DFT results

With GGA-PBE, we obtain for InBTeF4 in F-43m (on the lattice of InBSeF4) a mean distance to the nearest neighbour of 1.889 Å and a mean distance from the Te site to its 20 nearest neighbours of 3.106 Å.

With r²SCAN, we obtain for ScIn₄Al₃N₈ in No. 6 (on the lattice of ScGa4Al3N8) a mean distance to the nearest neighbour of 1.889 Å and a mean distance from the In site to its 4 nearest neighbours of 2.025 Å.

With GGA-PBEsol, we obtain for RuCu₃ in No. 65 (on the lattice of CoCu3) a mean distance to the nearest neighbour of 2.452 Å and a mean distance from the Ru site to its 12 nearest neighbours of 2.507 Å.

Calculations on RuRhCo₆ in No. 25 (+5.4% shear strain between [010] and [001]) with GGA-PBEsol yield a mean distance to the nearest neighbour of 2.398 Å, a shortest distance from Ru to its first shell of neighbours of 2.484 Å and a longest distance from Ru to its first shell of neighbours of 2.605 Å.

Calculations on YAl₂N₃ in No. 164 (on the lattice of YSc2N3) with GGA-PBE yield a mean distance to the nearest neighbour of 2.292 Å and a mean distance from the Al site to its 6 nearest neighbours of 2.269 Å.

With GGA-PBE, we obtain for TiVCo2Si2 in Pmn21 (+1.5% biaxial strain in the (001) plane, other dimensions held) a mean distance to the nearest neighbour of 2.382 Å, a shortest distance from V to its first shell of neighbours of 2.576 Å and a longest distance from V to its first shell of neighbours of 2.891 Å.

Calculations on a sheet of GeSe (+2% biaxial strain in its plane) with GGA-PBEsol yield a mean distance to the nearest neighbour of 2.498 Å, a height between the outermost atoms of 2.602 Å, a shortest distance from Ge to its first shell of neighbours of 2.498 Å and a longest distance from Ge to its first shell of neighbours of 2.679 Å.

Calculations on a 2D sheet of ScTaSe₂Te₂ with GGA-PBE yield a mean distance to the nearest neighbour of 2.696 Å, a height between the outermost atoms of 3.726 Å, a lattice constant a of 3.694 Å, a lattice constant b of 6.646 Å and a mean distance from the Ta site to its 6 nearest neighbours of 2.682 Å.

With GGA-PBEsol, we obtain for WMo₂N₃ in No. 164 (-3% uniaxial strain along [1-100], other dimensions held) a mean distance to the nearest neighbour of 2.140 Å, a shortest distance from N to its first shell of neighbours of 2.133 Å and a longest distance from N to its first shell of neighbours of 2.159 Å.

With GGA-PBEsol, we obtain for Sn₂SbVO₆ in No. 25 (on the lattice of Sn2SbNbO6) a mean distance to the nearest neighbour of 1.989 Å and a mean distance from the V site to its 4 nearest neighbours of 1.880 Å.

With GGA-PBEsol, we obtain for VWC₂ in No. 187 (+6.75% shear strain between [1-100] and [0001]) a mean distance to the nearest neighbour of 2.036 Å, a shortest distance from V to its first shell of neighbours of 2.035 Å and a longest distance from V to its first shell of neighbours of 2.082 Å.

With GGA-PBE, we obtain for HfNbC2 in R-3m (on the lattice of TaNbC2) a mean distance to the nearest neighbour of 2.227 Å and a mean distance from the Hf site to its 6 nearest neighbours of 2.265 Å.

With GGA-PBEsol, we obtain for TaSnSi in No. 153 (on the lattice of TaGeSi) a mean distance to the nearest neighbour of 2.611 Å and a mean distance from the Sn site to its 10 nearest neighbours of 2.732 Å.

With GGA-PBE, we obtain for TaVN2 in P-6m2 (+2.4% biaxial strain in the (10-10) plane, other dimensions held) a mean distance to the nearest neighbour of 2.158 Å, a shortest distance from Ta to its first shell of neighbours of 2.230 Å and a longest distance from Ta to its first shell of neighbours of 2.250 Å.

Calculations on a 2D sheet of Mo₂SeTe₃ (+1% uniaxial strain in its plane, at right angles to a shortest lattice vector, other dimensions held) with GGA-PBEsol yield a mean distance to the nearest neighbour of 2.614 Å, a height between the outermost atoms of 3.663 Å, a shortest distance from Se to its first shell of neighbours of 2.528 Å and a longest distance from Se to its first shell of neighbours of 2.532 Å.

Calculations on InAl₂As₃ in No. 8 (on the lattice of InAl2P3) with GGA-PBEsol yield a mean distance to the nearest neighbour of 2.396 Å and a mean distance from the As site to its 4 nearest neighbours of 2.428 Å.

With GGA-PBEsol, we obtain for InGaO2 in P63/mmc (on the lattice of InAlO2) a mean distance to the nearest neighbour of 2.019 Å and a mean distance from the Ga site to its 6 nearest neighbours of 1.960 Å.

With GGA-PBEsol, we obtain for CaMn₂P₂ in No. 164 (on the lattice of SrMn2P2) a mean distance to the nearest neighbour of 2.414 Å and a mean distance from the Ca site to its 6 nearest neighbours of 2.986 Å.

With GGA-PBE, we obtain for PtSi₄ in No. 125 (-4.5% uniaxial strain along [100], other dimensions held) a mean distance to the nearest neighbour of 2.470 Å, a shortest distance from Si to its first shell of neighbours of 2.470 Å and a longest distance from Si to its first shell of neighbours of 3.179 Å.

With GGA-PBEsol, we obtain for AlSb in No. 63 (+3% uniaxial strain along [010], other dimensions held) a mean distance to the nearest neighbour of 2.809 Å, a shortest distance from Sb to its first shell of neighbours of 2.809 Å and a longest distance from Sb to its first shell of neighbours of 2.851 Å.

Calculations on 2H-AlN (+1.5% uniaxial strain along [11-20], other dimensions held) with GGA-PBEsol yield a mean distance to the nearest neighbour of 1.899 Å, a shortest distance from Al to its first shell of neighbours of 1.899 Å and a longest distance from Al to its first shell of neighbours of 1.910 Å.

Calculations on a 2D sheet of GeS (+0.5% biaxial strain in its plane) with GGA-PBE yield a mean distance to the nearest neighbour of 2.422 Å, a height between the outermost atoms of 2.559 Å, a shortest distance from S to its first shell of neighbours of 2.422 Å and a longest distance from S to its first shell of neighbours of 2.475 Å.

Calculations on a sheet of HfPtS2Se2 with GGA-PBEsol yield a mean distance to the nearest neighbour of 2.469 Å, a height between the outermost atoms of 3.088 Å, a lattice constant a of 3.631 Å, a lattice constant b of 5.974 Å and a mean distance from the Hf site to its 6 nearest neighbours of 2.574 Å.

With GGA-PBEsol, we obtain for InBPSb in No. 160 (on the lattice of InBPAs) a mean distance to the nearest neighbour of 2.121 Å and a mean distance from the Sb site to its 3 nearest neighbours of 2.268 Å.